Simulation summary

## triclinic C13H11CuN3O6 [P-1]
DFT-HSE06 results
largest absolute integrated magnetization in any Cu atomic sphere: 0.73 μB

## triclinic Ti2CrO5 [P-1]
DFT-HSE06 results
largest absolute integrated magnetization in any Cr atomic sphere: 2.46 μB
largest absolute integrated magnetization in any Ti atomic sphere: 0.64 μB

## trigonal SrAlP2O8 [P-3m1]
DFT-HSE06 results
largest absolute integrated magnetization in any O atomic sphere: 0.18 μB

## trigonal KHgS2O8 [P-3]
DFT-HSE06 results
largest absolute integrated magnetization in any O atomic sphere: 0.12 μB
largest absolute integrated magnetization in any Hg atomic sphere: 0.10 μB

## triclinic RhAg2BaCl8 [P-1]
DFT-HSE06 results
largest absolute integrated magnetization in any Ag atomic sphere: 0.19 μB

## triclinic NbMnO3 [P-1]
DFT-HSE06 results
largest absolute integrated magnetization in any Mn atomic sphere: 4.15 μB

## triclinic CuAg2KCl6 [P1]
DFT-HSE06 results
largest absolute integrated magnetization in any Cu atomic sphere: 0.66 μB

## cubic RhSrF6 [Fm-3m]
DFT-HSE06 results
largest absolute integrated magnetization in any Rh atomic sphere: 0.62 μB

## RbBe2MoF8 [R-3]
DFT-HSE06 results
largest absolute integrated magnetization in any Mo atomic sphere: 1.78 μB

## Na2PbRhF8 [P2/m]
DFT-HSE06 results
largest absolute integrated magnetization in any Rh atomic sphere: 0.61 μB

## monoclinic Na2MnPO4F [P21/c]
DFT-HSE06 results
largest absolute integrated magnetization in any Mn atomic sphere: 4.27 μB

## rhombohedral Co2Rb3Cl8 [R-3m]
DFT-HSE06 results
largest absolute integrated magnetization in any Co atomic sphere: 2.77 μB
largest absolute integrated magnetization in any Cl atomic sphere: 0.11 μB